Calculated properties

(001)-oriented SnF₄ surface, top Sn atom (originally bonded to 6 F) carrying 4 OCH3 (the surface has 4 F fewer), 1.65 nm² cell / r2SCAN+rVV10 (remark: a state may be metastable) / Bader net atomic charge (NAC) of Sn: 2.65 e / Σq_Bader over the ligands: -2.33 e / displacement of the Sn atom away from the surface: 0.58 Å / smallest bond length linking the tin atom to the surface: 2.14 Å / number of unbroken bonds between the Sn atom and the surface: 1